Simulation summary

MoReSe4, free-standing 2D crystal by r²SCAN -> vacuum work function 4.47 eV
MoSnS2Se2, free-standing 2D crystal, in the ZrSnS2Se2 lattice by LDA (remark: doubtful) -> vacuum work function 5.74 eV
WReO6, free-standing 2D crystal, +1.2% in-plane biaxial strain by r²SCAN (remark: doubtful) -> vacuum work function 5.68 eV
TaMoS4, free-standing 2D crystal, +1.6% in-plane biaxial strain by WC -> vacuum work function 6.10 eV